{"formula": "Zn2SnSiN4", "sg": "I-4", "case": "Bi incorporated on the Sn sublattice, substituted fraction x = 1/5", "xc": "r²SCANh", "computed max. energy gap near E_F [eV]": 0.985, "computed electronic gap between occupied and empty levels [eV]": 0.681, "total magnetic moment per cell [μB]": 1, "max. atomic spin moment m_s [μB]": 0.182}